Simulation summary

Formula	System	Functional	Remark	Base-10 logarithm of the ZPE-inclusive rate prefactor in s⁻¹ at 25 °C	Base-10 logarithm of the unimolecular rate constant in s⁻¹ for reaction of the pre-reactive complex at 400 °C	log10 of the rate in s⁻¹, normalized per bond, at the equilibrium gas loading for 1 bar and 400 °C	Base-10 logarithm of the ZPE-inclusive rate prefactor in s⁻¹ at 400 °C	Base-10 logarithm of the unimolecular rate constant in s⁻¹ for reaction of the pre-reactive complex at 900 °C	log10 of the rate in s⁻¹, normalized per bond, at the equilibrium gas loading for 1 bar and 900 °C
organosilicate glass (SiCOH) with CH3/Si = 2/3 (Si27C18O45H54 model)	reaction Si-O + H2S → Si-SH + H-O of one molecule with one Si-O bond, at one 1.63 Å bond picked as typical, with the attacked Si bonded to 3 O and 1 C, and the leaving O to 2 Si at an angle of 148° to the bond	transition-state theory on r2SCAN+rVV10	not checked against measurements; the glass is a bond-switching model; rough, as the saddle's unstable mode wasn't resolved; no tunnelling or back reaction	11.6	-3.7	-11.0	11.5	2.7	-4.2